Computed values

Ni at the coincidence interface of Ir(111) with Si-terminated 3C-SiC(111), one solute atom per 0.77 nm², matched at 4:3 surface cells, rotated by 30°, SiC strained by 1.9% and 1.9% by DFT-r2SCAN (remark: not checked against measurements; an idealized interface, with no sites tried inside the SiC; the conductor would break within itself first; includes a transfer of charge that parted faces wouldn't have) → ΔE_seg (free surface) for a solute moving from a bulk Ir substitutional site onto the SiC fracture surface, negative if bound 0.09 eV
interstitial H in amorphous In-Sn oxide (In:Sn = 9:1), mean over 9 sites with 3 In around the hydroxyl's O, Fermi level at the conduction band minimum, against ½H2 by DFT-HSE06 (remark: a learned potential made the glass; not checked against measurements) → formation energy in charge state +1 -1.31 eV
bare (110)-oriented tantalum surface, Cl atom (in Cl3W; bonded to W, and to 3 Ta of the surface; one of 3 alike) of the adsorbed product of the step WCl4* → WCl3* + Cl* (earlier: WCl5 dissociates at its bond to Cl), adsorption density 0.81 nm⁻² by r2SCAN ΔSCF on r2SCAN+rVV10 geometries (remark: its lab check passed, but had no case like this; the product may have lower forms) → Cl 2p3/2 binding energy (referenced to the Fermi level, calibrated to one measured line) 200.13 eV
isolated TiO₂(101) slab of 6 cation layers cleaved from bulk anatase (I41/amd), 2×1 cell with bare faces: 1 Y substituted for Ti, 1 H_i, 39 Å² cell, dopant layer = 2nd cation layer from the surface by r2SCAN+rVV10 (remark: this method missed its lab check) → segregation energy ΔE_seg (zero for Y at the film centre, negative = more stable) -0.101 eV per Y
alpha-quartz SiO₂, complex formed by Si-site Ga and Li in an interstitial position, charge +1, spin 1/2, about C1 symmetry, nucleus: O with 2 Si at 1.59 to 1.64 Å, 2.52 Å from the atom with the most spin by PBEsol on HSE06 geometries (remark: HSE06, which gave the structure, may spread the hole too far) → ¹⁷O Fermi contact term -6.05 MHz, A_dip(¹⁷O) (A∥ = A_iso + 2A_dip) -16.0 MHz, nuclear quadrupole coupling constant of ¹⁷O -4.24 MHz, N↑ − N↓ in the atom's Voronoi cell 0.096 electrons
GaAs, complex formed by As-site C and a Ga-on-As antisite defect, charge +1, atom: Ga with 4 Ga at 2.41 to 2.73 Å, part of the defect by DFT-r2SCAN (remark: the ground state's spin is unsure) → ground-state Bader charge of Ga 0.03 e
AlI₃ adsorbate on the NiAl(110) slab with mixed Al–Ni termination and a pre-existing adlayer of 8.5 CO units per nm², in-plane cell area 0.94 nm² by optB88-vdW//rev-vdW-DF2 (remark: the same calculation in rev-vdW-DF2 missed its lab check on clean surfaces; it may split as it lands; it binds differently on the clean surface) → adsorption energy penalty vs. the clean surface (positive = weaker binding) 1.32 eV
the gas-phase protolysis SiCl(CH3)3 + PH3 → CH3SiCl(CH3)PH2 + CH4 by ωB97X-D3(BJ) → singlet TS entropy relative to isolated reactants (T = 298 K, p = 1 bar) -150.1 J/(mol K), ZPE correction to the singlet barrier height measured from the isolated reactants 3.0 kJ/mol
O3≡Si• dangling bond near the SiO₂/Si₀.₅Ge₀.₅(001) interface, with the Si₀.₅Ge₀.₅ pseudomorphically strained to Si, 3.6 Å into the amorphous SiO2 from interface 2, total charge 0, reaction: Si-H + HF → Si-F + H2 by RPBE (remark: one path at one site in one model; not checked against measurements) → E_TS − [E(neutral passivated site) + E(HF, gas)] 1.61 eV, relative energy of the final state (zero = neutral passivated site alone + HF gas) -1.05 eV, energy of the separated products relative to the separated reactants -1.20 eV
Si(111) surface with its remaining dangling bonds terminated by H, reaction Si3H8(g) → Si2H5* + SiH3* (dissociative adsorption) at two neighbouring top atoms (bare Si and bare Si), A = 1.15 nm² per surface cell by HSE06-D3(BJ)//r2SCAN+rVV10 (remark: r2SCAN+rVV10 missed its lab check on barriers; a lower path may exist) → activation energy with respect to the adsorbed reactant 0.56 eV, energy of the transition state above the separated reactants -0.07 eV, reverse barrier height E_b,rev 3.07 eV, overall activation energy, largest rise from any state to a later one 0.56 eV
amorphous ternary oxide containing gallium and zinc in a mole ratio of 2 to 1, Zn atom (bonded to 3 O; to 4 O without the defect; 3.72 Å from the defect) at an O vacancy holding one H (charge -1; as H on metal; the missing O was bonded to 2 Ga and 2 Zn; nearest metals Ga at 1.8 Å, Zn at 2.1 Å, Zn at 2.1 Å, Ga at 2.4 Å and Ga at 3.3 Å) by DFT-r2SCAN (remark: not checked against measurements; a learned potential made the glass; metals trap two of the electrons; includes a lasting rearrangement of the glass; without the cell's charged background, about 0.2 eV higher per unit of positive charge; with the core hole its sign may differ) → initial-state chemical shift of the Zn 1s binding energy from its mean in the defect-free film 0.21 eV, initial-state ΔBE(Zn 1s) vs. the same atom without the defect 0.31 eV
amorphous ternary oxide containing indium and gallium in a mole ratio of 1 to 2, In atom (bonded to 5 O; to 6 O without the defect; 1.99 Å from the defect) at an O vacancy (charge 0; the missing O was bonded to 3 In and 1 Ga; nearest metals Ga at 1.8 Å, In at 2.0 Å, In at 2.0 Å, In at 2.8 Å and In at 3.6 Å) by LAK on r2SCAN geometries (remark: such values missed their lab check, which had only other elements; a learned potential made the glass) → ¹¹⁵In NQCC (C_Q) 280 MHz
acid attack by aqueous H₃O⁺ on Si(OH)₂F-OH that hydrolyzes its Si-O bond, associative pathway, 3 additional explicit waters, etchant concentration 1 mol/L by r2SCAN-D4/SMD//B3LYP-D4 (remark: this method missed its lab check; probably too high, as the hydronium must stay beside the bond) → Gibbs free energy of activation ΔG‡ at 25 °C for the greatest climb from the reactants or any previously reached minimum 59.9 kJ/mol, log10 of the per-bond transition state theory rate in s⁻¹ at 25 °C in 1 M etchant 2.3
GaP, Ga-site Pt, net magnetization 0 μB (q = -1), 1 μB (q = -2) by DD-r2SCAN (remark: the spin is unsure) → ΔQ in the one-dimensional configuration coordinate diagram (-1/-2) 4.26 amu^½ Å, largest atomic displacement between the -1 and -2 charge states 0.20 Å
Mg_6 cluster on the clean RuO₂(110) surface, minimum-energy configuration found, non-reacted with the surface by DFT-PBEsol (remark: the same calculation in r2SCAN+rVV10 missed its lab check; a larger cell may hold a lower, longer shape; rests on an intact structure that is metastable against reacting with the surface; the program warned about an electronic state; the slab's magnetism may be an artefact) → detachment energy of one atom to an isolated adatom -0.32 eV
monoclinic ZrO₂, Zr-site Ga, M_tot = 2 μ_B at q = +1, M_tot = 1 μ_B at q = 0, metastable state at q = 0 by DFT-r2SCAN (remark: the same atoms are lower as another defect; such values missed their lab check) → effective vibrational quantum ħΩ at charge +1 along the generalized coordinate Q between charge states +1 and 0 24 meV, Franck–Condon energy E_FC in final charge state 0, from the ground-state geometry of initial charge state +1 1.02 eV, Huang–Rhys factor for lattice relaxation after the charge-state change +1 → 0, evaluated in charge state 0 27, effective vibrational quantum ħΩ at charge 0 along the generalized coordinate Q between charge states +1 and 0 32 meV, emission FWHM at 0 K for electron capture in charge state +1 0.48 eV
amorphous In-Ga-Zn oxide (In:Ga:Zn = 3:1:1), O atom (bonded to 2 In, 1 Ga and 1 Zn; 2.65 Å from the defect) at an O vacancy holding one H (charge +1; as H on metal; the missing O was bonded to 1 In and 2 Ga; nearest metals Ga at 1.9 Å, Ga at 2.2 Å, In at 2.8 Å, In at 3.4 Å and In at 3.5 Å) by DFT-r2SCAN (remark: such values missed their lab check; a learned potential made the glass) → NQCC C_Q for ¹⁷O -2.62 MHz, EFG asymmetry parameter η 0.18
a-InGaZnO (In:Ga:Zn = 2:1:3), O atom (bonded to 4 Zn; 3.04 Å from the defect) at interstitial H (charge -1; as H on metal; nearest metals Zn at 1.7 Å, Ga at 1.8 Å, In at 2.6 Å, Ga at 3.0 Å and Zn at 3.0 Å) by LAK on r2SCAN geometries (remark: such values missed their lab check; a learned potential made the glass; usually not the lowest form at this charge) → NQCC C_Q for ¹⁷O -1.71 MHz
SiHCl₃(ads) → SiHCl₂(ads) + Cl(ads) on RhSi(011) (MnP structure, b < a < c), Si termination, Si precoverage 12.6 nm⁻², in-plane cell area 1.58 nm² by RPBE//rev-vdW-DF2 (remark: the search may have missed a lower arrangement of the layer; the clean surface's value is doubtful; the saddle is mainly another motion than the bond's breaking; it binds differently on the clean surface) → transition-state energy relative to that on the clean surface, both referenced to the gas phase 0.49 eV
an extra Ni atom in amorphous ZrSiO4, charge +1, Fermi level at mid-gap, mean over cells' lowest sites by HSE06 on r2SCAN geometries (remark: not checked against measurements; a learned potential made the glass) → solution energy (atomic Ni reference) -3.54 eV
4H-SiC(1-100) with an overlayer of SiO₂, C atom (bonded to 4 Si at 1.86 to 2.03 Å; 2.9 Å from the defect's centre; 1.0 Å into the 4H-SiC from the interface) at interstitial H (charge -1; 1.2 Å into the amorphous SiO2 from the interface) in a stack by r2SCAN ΔSCF on HSE06 geometries (remark: atoms' shifts narrowly missed their lab check; one small model of the interface; its carriers may lie in a trap of the stack's own; atoms move off their sites; the H stays a proton, with its electrons on the stack's own atoms) → defect-induced shift in the C 1s binding energy of the same atom -0.87 eV
aqueous conversion of [Zr(C2H3O2)(OH)2(H2O)5]⁺ (dodecahedral, singlet, ligand bound by 1 carboxyl O) to [Zr(C2H3O2)(OH)2(H2O)3]⁺ (octahedral, singlet, ligand bound by 1 carboxyl O), balanced by liquid water; ligand, in any protonation state: acetate by ωB97M-V/SMD//B3LYP-D4 with 12 explicit outer waters and a learned potential's vibrations (remark: not checked against measurements; unsure by about 10 kJ/mol) → standard Gibbs energy difference (products − reactants) at 25 °C 14.0 kJ/mol
a free-standing (001) film of 6 cation layers cut from antipolar orthorhombic (Pbca) Hf0.5Zr0.5O2, indexed on a 10.0 × 5.2 × 5.1 Å cell, Hf and Zr in alternate planes, at +3% biaxial strain, bare by r2SCAN+rVV10 (remark: the same calculation in HSE06 missed its lab check; it may have no barrier to the lower form; only metastable; the k-mesh can miss a band edge) → IE from the bulk valence band edge (higher-E_vac face) 8.31 eV, ionization energy from the bulk VBM at the surface with the lower vacuum level 8.15 eV
SiC (P6₃mc, #186), Mg on Si's site at the C core of the basal 30° Shockley partial, 4H polytype, Burgers vector 1/3⟨1-100⟩, line along ⟨11-20⟩, glide plane (0001), core structure: glide set, with its core atoms paired along the line, one defect per 12.3 Å of line by DFT-r2SCAN → Mg nearest-neighbour distance at the dislocation core (q = -1) 2.07 Å, Löwdin atomic charge of Mg at the dislocation core (defect charge state -1) 1.55 e, Hirshfeld μ(Mg), core site, charge state -1 0.05 μB, distance of the lowest-energy site from the dislocation core centre, charge state -1 1.5 Å, excess Voronoi volume of its most stable site in the clean dislocation core, for charge state -1 11.6 %